Computed values

According to PBEsol, Ru4NiAl5 (P4/mmm) has an electrical resistivity at 300 K of 11 μΩ cm.

According to PBEsol, Zr2PdN (R-3m) has an electrical resistivity at 300 K of 77 μΩ cm.

At the PBEsol level, hexagonal Ga3Ti4 (P6/mmm) shows an electrical resistivity at 300 K of 17 μΩ cm.

At the r2SCAN level, Pd ([110] axis strained uniaxially by +2.4%) shows an electrical resistivity at 300 K of 10 μΩ cm. Measurements on unstrained Pd (fcc, Fm-3m) find a resistivity of 10.8 μΩ cm (273 K).

At the r2SCAN level, trigonal Ni2YCaAs2 (P-3m1) shows an electrical resistivity at 300 K of 17 μΩ cm.

At the r2SCAN level, tetragonal IrRuLaB2 (I-4m2) (lattice fixed to that of LaRuCoB2) shows an electrical resistivity at 300 K of 24 μΩ cm.

At the PBEsol level, rhombohedral ZrLuN2 (R-3m) shows an electrical resistivity at 300 K of 12 μΩ cm.

According to PBEsol, trigonal ordered NbZr0.5Ti0.5N2 (P3m1) has an electrical resistivity at 300 K of 51 μΩ cm.

At the PBEsol level, cubic Zn2Ca (Fd-3m) shows an electrical resistivity at 300 K of 16 μΩ cm.

At the r2SCAN level, orthorhombic MoTa3SiP3 (Amm2) shows an electrical resistivity at 300 K of 33 μΩ cm.

According to r2SCAN, HfZr2Pd (P4/mmm) has an electrical resistivity at 300 K of 45 μΩ cm.

At the r2SCAN level, NbNiSi (P4/nmm) shows an electrical resistivity at 300 K of 24 μΩ cm.